Computed values

Calculations on MoW3Ir2Ni2 (Fmm2) with PBEsol yield an isotropic aggregate V_P of 5.449 km/s, a transverse sound velocity v_t of the polycrystalline aggregate of 2.905 km/s and an elastic Debye temperature θ_D of 402.2 K.

With r²SCAN, we obtain for rhombohedral InAlPSb (R3m, rhombohedral) a minimum optical phonon frequency ω_min at the Γ point (imaginary modes negative) of 36.82 cm⁻¹.

Calculations on Hf2Ti2CN3 (P3m1) with r2SCAN+SOC yield a calculated E_gap of 0.0 eV.

Calculations on L1₂-ordered Pd3Ag ((001) plane strained biaxially by -2.25%) with MACE-MPA-0 (machine-learned potential) yield a strain energy of 6.657 meV per atom and an average in-plane stress (σ_xx + σ_yy)/2 (tensile > 0) of -3.191 GPa.

With GAM, we obtain for triclinic CuHg2GaTeS3 (P1, triclinic) a formation energy of -0.2 eV atom⁻¹.

Calculations on hexagonal PdInSn (P63mc, hexagonal) with PET-OMat-S (machine-learned potential) (remark: without LO-TO splitting) yield a top zone-centre optical mode of 151 cm⁻¹.

Calculations on rhombohedral LiTaN2 (R-3m, rhombohedral) with SevenNet-0 (machine-learned potential) yield a V/N of 11 Å³/atom.

With LDA, we obtain for orthorhombic Hg4ZnS4Te (Imm2, orthorhombic) a V/N of 25 Å³/atom.